When orthorhombic Pd5Mn3 (space group #65) is calculated with GGA-PBEsol, the electrical resistivity at 300 K is 9.0 μΩ cm. We ran r²SCAN on rhombohedral AlCr3Nb2 (space group #166) and found that its electrical resistivity at 300 K is 19.0 μΩ cm. We ran GGA-PBEsol on Pt6Si5 (space group P21/m) and found that its electrical resistivity at 300 K is 43.0 μΩ cm. We ran r²SCAN on cubic CdNi4Er (space group #216) and found that its electrical resistivity at 300 K is 12.0 μΩ cm. We ran r²SCAN on YPt5Al2 (space group I4/mmm) and found that its electrical resistivity at 300 K is 10.0 μΩ cm. We ran PBEsol + spin-orbit coupling on MgPd2Sb (space group Fm-3m) and found that its electrical resistivity at 300 K is 28.0 μΩ cm. When hexagonal Au2Th (space group #191) is calculated with r²SCAN, the electrical resistivity at 300 K is 22.0 μΩ cm. When La3Ga4Cl (space group I4/mcm) is calculated with r²SCAN, the electrical resistivity at 300 K is 52.0 μΩ cm.